Simulation summary

Crystal  Case  Theory  Remark  Result
a Si dangling bond (backed by three O) near the interface of SiO2 on Si0.75Ge0.25(001) strained to Si  3.6 Å into the amorphous SiO2 from interface 2, total charge 0, reaction: Si-H + H2O → Si-OH + H2  DFT-r2SCAN  one path at one site in one model; not checked against measurements  EIS − [E(neutral passivated site) + E(H2O, gas)] -0.29 eV; transition-state energy ETS referenced to the isolated neutral passivated dangling bond and H2O(g) 1.22 eV
dangling bond on a silicon atom with two nitrogen and one oxygen nearest neighbors, in the vicinity of the Si2N2O/Si(001) interface  3.5 Å into the amorphous Si2N2O from interface 1, total charge 0, reaction: Si-H + H2O → Si-OH + H2  DFT-r2SCAN  one path at one site in one model; not checked against measurements  EIS − [E(neutral passivated site) + E(H2O, gas)] 0.03 eV; transition-state energy ETS referenced to the isolated neutral passivated dangling bond and H2O(g) 1.67 eV; final-state energy EFS measured from the neutral passivated site and gas-phase H2O at infinite separation -0.09 eV
threefold-coordinated Si atom bonded to two Ge and one Si close to the interface between a HfO2/SiO2 bilayer and Si0.75Ge0.25(001) epitaxially strained to Si  0.6 Å into the Si0.75Ge0.25 from interface 4, the lower (001) face of Si0.75Ge0.25 against SiO2, total charge 0, reaction: Si-F + H2O → Si-OH + HF  r2SCAN+rVV10  one path at one site in one model; not checked against measurements  EIS − [E(neutral passivated site) + E(H2O, gas)] 0.01 eV; transition-state energy ETS referenced to the isolated neutral passivated dangling bond and H2O(g) 1.60 eV; final-state energy EFS measured from the neutral passivated site and gas-phase H2O at infinite separation 0.27 eV
a Si dangling bond (backed by three N) near the interface of Si3N4 on the polar faces of GaN  1.0 Å into the amorphous Si3N4 from interface 2, the N face, (000-1), of GaN against Si3N4, total charge 0, reaction: Si-H + H2O → Si-OH + H2  HISS  one path at one site in one model; not checked against measurements  EIS − [E(neutral passivated site) + E(H2O, gas)] -0.07 eV; transition-state energy ETS referenced to the isolated neutral passivated dangling bond and H2O(g) 1.97 eV; final-state energy EFS measured from the neutral passivated site and gas-phase H2O at infinite separation 0.29 eV
dangling bond on a germanium atom with two Ge and one O nearest neighbors, in the vicinity of the GeO2/Ge(001) interface  0.9 Å into the Ge from interface 1, total charge 0, reaction: Ge-H + H2O → Ge-OH + H2  HISS  one path at one site in one model; an end point may not be fully relaxed; the path dips below its start; not checked against measurements  EIS − [E(neutral passivated site) + E(H2O, gas)] 0.39 eV
C dangling bond (three Si back bonds) near the interface of SiO2 with the polar faces of 4H-SiC  0.8 Å into the 4H-SiC from interface 2, the C face, (000-1), of 4H-SiC against SiO2, total charge 0, reaction: C-F + H2O → C-OH + HF  DFT-HSE06  one path at one site in one model; the reactants have a lower arrangement; not checked against measurements  EIS − [E(neutral passivated site) + E(H2O, gas)] 0.03 eV
Si dangling bond back-bonded to two Si and one O near the interface of the HfO2/SiO2/Si(001) stack  0.6 Å into the Si from interface 1, the upper (001) face of Si against SiO2, total charge 0, reaction: Si-Cl + H2O → Si-OH + HCl  RPBE  one path at one site in one model; the bonds that change differ from those named; not checked against measurements  EIS − [E(neutral passivated site) + E(H2O, gas)] 2.52 eV; transition-state energy ETS referenced to the isolated neutral passivated dangling bond and H2O(g) 3.06 eV; final-state energy EFS measured from the neutral passivated site and gas-phase H2O at infinite separation -0.49 eV
(001) silicon with a Si4O5N2 overlayer  Si dangling bond (backed by three Si, a model of the Pb1 centre) near the interface, 1.0 Å into the Si from interface 2, total charge 0, reaction: among the atoms of Si-F + H2O, a step that breaks Si-F and Si-O and forms Si-O and Si-F  RPBE  one path at one site in one model; not checked against measurements  EIS − [E(neutral passivated site) + E(H2O, gas)] 0.46 eV; final-state energy EFS measured from the neutral passivated site and gas-phase H2O at infinite separation 1.29 eV
an As dangling bond (backed by one As, one Ga and one In) near the interface of Al2O3 on As-terminated In0.5Ga0.5As(001)  1.3 Å into the In0.5Ga0.5As from interface 1, the upper As-terminated (001) face of In0.5Ga0.5As against Al2O3, total charge 0, reaction: As-H + H2O → As-OH + H2  DFT-r2SCAN  one path at one site in one model; an end point may not be fully relaxed; not checked against measurements  EIS − [E(neutral passivated site) + E(H2O, gas)] -0.40 eV
gallium dangling bond back-bonded to three nitrogen atoms near the interface of Al2O3 with the (0001) surface of Al0.25Ga0.75N  0.9 Å into the Al0.25Ga0.75N from interface 1, the Ga face, (0001), of Al0.25Ga0.75N against Al2O3, total charge 0, reaction: Ga-H + H2O → Ga-OH + H2  RPBE  one path at one site in one model; not checked against measurements  EIS − [E(neutral passivated site) + E(H2O, gas)] 1.20 eV; transition-state energy ETS referenced to the isolated neutral passivated dangling bond and H2O(g) 2.11 eV
structural model 2 of the Si(001)/SiO2 interface  Si dangling bond (backed by three Si, a centre of the Pb family) near the interface, 1.2 Å into the Si from interface 2, total charge 0, reaction: Si-H + H2O → Si-OH + H2  RPBE  one path at one site in one model; not checked against measurements  EIS − [E(neutral passivated site) + E(H2O, gas)] 1.06 eV; final-state energy EFS measured from the neutral passivated site and gas-phase H2O at infinite separation 0.76 eV
a Si dangling bond (backed by three Si) near the interface of Al2O3 on Si(001)  0.9 Å into the Si from interface 1, the upper (001) face of Si against Al2O3, total charge 0, reaction: Si-H + H2O → Si-OH + H2  r2SCAN+rVV10  one path at one site in one model; not checked against measurements  EIS − [E(neutral passivated site) + E(H2O, gas)] -0.14 eV; final-state energy EFS measured from the neutral passivated site and gas-phase H2O at infinite separation -0.43 eV